First-principles data

Q: What does r²SCAN give for an H-occupied O vacancy in amorphous In-W oxide with In:W = 5:1 (charge 0, H coordinated by 2 In (1.75 Å, 2.34 Å), nearest-neighbour O of H at 2.55 Å) (remark: a learned potential made the glass)?
A: The Bader charge on H is -0.41 e.

Q: What does r²SCAN give for H trapped at a vacancy of N in TiTaN2 (I41/amd) (H next to 3 Ti and 3 Ta) (remark: the real crystal is probably full of vacancies, unlike this ideal one)?
A: The Bader charge on H is -0.77 e and the Bader atomic volume of hydrogen is 4.6 Å³.

Task: estimate the r²SCAN result for one H substituting for O in amorphous In-Sn-Zn oxide (In:Sn:Zn = 1:1:1) (q = 0, d(H–Sn) = 1.73 Å, d_min(H···O) = 2.56 Å) (remark: a learned potential made the glass).
Answer: Bader charge on H -0.39 e

Q: What does r²SCAN give for interstitial H in amorphous Sn-Zn-O with an Sn/Zn atomic ratio of 1/2 (charge 0, H coordinated by 2 Zn (1.75 Å, 1.82 Å), nearest-neighbour O of H at 2.26 Å) (remark: a learned potential made the glass)?
A: The Bader charge on H is -0.16 e.